DFT results

- Li2GaVO4 in I-4m2: r2SCAN+U cell volume per atom 8.7 Å3/atom
- Pb3Ta4O13 in R3m: HSE06 cell volume per atom 14.8 Å3/atom
- Pd3Tl2Se2 in R-3m: r2SCAN+rVV10 E_form -0.40 eV atom⁻¹
- ThTc2Si2 in I4/mmm: r2SCAN cell volume per atom 17.8 Å3/atom
- PtCdSb in F-43m: isotropic Eliashberg theory in PBEsol superconducting transition temperature from isotropic Eliashberg theory 0.2 K
- BaAuBi in P63/mmc: r2SCAN+rVV10 E_form -0.92 eV atom⁻¹
- Ba3Ca4Pt in R-3m: PBEsol mass density 3.71 g/cm³, electronic density of states at the Fermi level N(EF) 1.11 per eV per atom
- CrB-type ThRh: r2SCAN cell volume per atom 23.2 Å3/atom